compound	space group	case	method	remark	electron effective mass [m_e]	lab value
P	R-3m, #166	under an applied pressure of 4 GPa	SCAN+rVV10	-	0.26	P (black phosphorus, Cmce) at ambient pressure: electron mass = 0.33 m_e (single crystal, cyclotron mass, field perpendicular to ac plane, 10.4 meV, cyclotron resonance)
ZrS3	P21/m, #11	-	SCAN+rVV10	-	0.78	-
BaAl2HfO6	R32, #155	-	MS1	-	0.56	-
W2Mo2Se3Te5	Cm	at 2 GPa	rev-vdW-DF2	doubtful	0.47	-
MgWN2	P63/mmc, #194	(0001) biaxial strain, ε = +1%	LDA	-	0.45	-
SnGeBi4Te8	C2/m, #12	-	r²SCAN+rVV10	-	0.14	-
MgHgBe2Te4	R3m, #160	-	GGA-PBEsol	-	0.11	-
Ca2MgS3	P-3m1, #164	-	WC	-	0.42	-